1. sanmartinite (zinc tungstate), species: H2: r²SCAN exothermicity of the H₂ uptake reaction 0.00 eV per molecule, H₂ mass uptake (step 1) 0.00 %
2. tetragonal LaVO4 (I41/amd), species: H2: r²SCAN exothermicity of the H₂ uptake reaction 0.00 eV per molecule, H₂ mass uptake (step 1) 0.00 %